First-principles data

r²SCAN predicts that PtAc2N2 (#139) has a mean atomic volume of 19.7 Å³ per atom.